First-principles data

With DFT (PBEsol), we obtain for a neutral tungsten-on-cobalt antisite defect in monoclinic double perovskite Sr2CoWO6 (40-site supercell, all Δμ = 0 relative to the elemental phases) a formation energy of -1.43 eV.

With DFT (PBEsol), we obtain for a neutral silicon vacancy (site 2 of 3) in ordered Ge0.4Si0.6 (space group No. 119) (30-atom cell, Ge-rich growth conditions) a formation energy of 3.36 eV.

With WC, we obtain for a neutral B interstitial in NiAgCu6 (space group Pm) (32-atom cell, from the pure elements) (remark: doubtful: it includes the strain energy of another functional's geometry) a formation energy of 0.61 eV.

Calculations on a neutral Sc-on-Ag antisite (next to 11 Ag and 1 Sc) in ScAg8 (space group I4/mmm) (27-atom cell, Ag-rich) with DFT (r2SCAN) yield a formation energy of 0.05 eV.

With DFT (PBEsol), we obtain for a neutral platinum-on-nickel antisite defect in intermetallic MgPt2Ni (space group No. 123) (32-site supercell, all Δμ = 0 relative to the elemental phases) a formation energy of -0.30 eV.

With SevenNet-0+D3(BJ) (machine-learned potential), we obtain for a neutral N-on-Br antisite in Li5NBr2 (space group Immm) (40-atom cell, from the pure elements) a formation energy of 3.84 eV.

With PET-OMAD-S (machine-learned potential), we obtain for a neutral Ba vacancy in BaCu2InS4 (space group I-42m) (32-atom cell, from the pure elements) a formation energy of 6.05 eV.

With PET-OMAD-S (machine-learned potential), we obtain for a neutral Zn-on-Sc antisite (next to 1 Ni, 6 Sc and 7 Zn) in Sc6NiZn5 (space group Cmmm) (36-atom cell, from the pure elements) a formation energy of 0.61 eV.

With hybrid DFT (HSE06), we obtain for a neutral Cu vacancy in VCuGa2 (space group P4/mmm) (32-atom cell, from the pure elements) (remark: doubtful: it includes the strain energy of another functional's geometry) a formation energy of 1.04 eV.

With DFT (PBEsol), we obtain for a neutral aluminum vacancy (site 3 of 3) in Al6PAs5 (space group No. 115) (48-site supercell, all Δμ = 0 relative to the elemental phases) (remark: doubtful: the cell, or its vacuum, may be too small for this result) a formation energy of 3.43 eV.

Calculations on a neutral indium-on-phosphorus antisite defect (site 3 of 4) in In7P4Sb3 (space group No. 1) (28-site supercell, all Δμ = 0 relative to the elemental phases) with DFT (PBEsol) yield a formation energy of 1.80 eV.

With SevenNet-0 (machine-learned potential), we obtain for a neutral native zinc interstitial in ordered Cd0.4Zn0.6S0.4Se0.6 (space group No. 44) (30-site supercell, all Δμ = 0 relative to the elemental phases) a formation energy of 1.41 eV.